DFT results

According to PW91, lanthanum yttrium oxide (P3m1, no. 156) (P = 10 GPa) has a cell volume per atom of 14.2 Å³/atom.

According to WC, GaAlIn2O6 (Cm, no. 8) (+1.5% biaxial strain parallel to (100)) has a calculated band gap of 1.65 eV.

At the rigid-ion Morse (force field) level, ordered Ge0.5Si0.5O2 (Cmmm, no. 65) (+1.5% uniaxial deformation along [100]) shows a strain energy per atom of 2.048 meV atom⁻¹ and a σ_uniaxial (tensile > 0) of 4.835 GPa.

According to DFT (r2SCAN), GaInSc2O6 (R3, no. 146) (+3% axial strain along [1-100] at fixed cross-section) has a strain energy per atom of 9.961 meV atom⁻¹ and a σ_uniaxial (tensile > 0) of 9.056 GPa.

At the PBE+D3(BJ) level, W3NbS7Se (Cm, no. 8) shows a d_min(W–first shell) of 2.406 Å and a d_max from W to its first coordination shell of 2.540 Å.

At the MACE-MPA-0 (machine-learned potential) level, cubic perovskite barium zirconate (input structure in space group R3m) shows a formation energy of -3.38 eV per atom. Experimentally, it has a formation enthalpy of -1779.5 kJ/mol (298 K).

According to PET-OMAD-S (machine-learned potential), Sr2Cs2Cl3Br3 (P-4m2, no. 115) (remark: without LO-TO splitting) has a highest optical phonon frequency at Γ of 251 cm⁻¹.

According to MACE-MPA-0+D3(BJ) (machine-learned potential), W3MoSe8 (Pmm2) has a formation energy of -0.63 eV per atom.

According to DFT-PBE, ordered AlP0.5As0.5 (R-3m, no. 166) (+1% biaxial strain parallel to (0001)) has an electronic density of states near the Fermi level (within about 0.2 eV) of 0.357 states/eV per atom, an average Fermi velocity of 6.798 10⁵ m/s, a strain energy per atom of 1.660 meV atom⁻¹ and an average in-plane normal stress (+ tensile, − compressive) of 1.445 GPa.

At the DFT-PBEsol level, OsCa2H6 (Fm-3m, no. 225) shows a minimum optical phonon frequency ω_min at the Γ point (imaginary modes negative) of 172.7 cm⁻¹ and a one-third of the trace of the high-frequency dielectric tensor of 4.748.

According to DFT-PBE, Al2YSc2N5 (C2/m, no. 12) has a mass density of 4.561 g cm⁻³, an average nearest-neighbor distance of 2.142 Å, a lattice parameter a of 10.37 Å, a b of 3.111 Å, a c lattice constant of 7.726 Å and a β (conventional cell) of 117.8 degrees.

According to PET-MAD-S 1.6+D3(BJ) (machine-learned potential), In5PAs4 (I-4) (-3% uniaxial strain along [100]) has a cell volume per atom of 27.2 Å³/atom.